With r²SCAN+rVV10, we obtain for Ag2PbSeS (I4cm) a nearest neighbours (Ag–S) of 2.52 Å, a nearest neighbours (Pb–S) of 2.69 Å and a nearest neighbours (Ag–Se) of 2.71 Å. Calculations on Li3Y2TiS6 (C2/m) with hybrid DFT (HSE06) yield a calculated band gap of 1.94 eV. With DFT (r2SCAN), we obtain for VFe6Si (P4/mmm) an interband ε2 (0.5 eV) of 34, an interband ε2 (0.75 eV) of 45, an interband ε2 (1 eV) of 58, an interband ε2 (1.25 eV) of 44, an interband ε2 (1.5 eV) of 30 and an interband ε2 (2 eV) of 28. Calculations on CaRh4Bi12 (Im-3) with r²SCAN+rVV10 yield a wavelength (dip in reflectance) of 400 nm and a reflectance (dip in reflectance) of 54 %.